[r2SCAN + Landauer transport] H at the Σ7 (321)[-111] symmetric tilt grain boundary in bcc W, interstitial, 5.32 solute atoms per nm² (remark: this method missed its lab check on pure metals' clean boundaries; may not be converged): ΔγGB (specific resistance change from the clean GB) = 0 fΩ m², areal resistance = 1.17 fΩ m², mean electron reflection probability = 49.3 %, Landauer conductance divided by cross-sectional area = 0.4207 ×10¹⁵ S/m²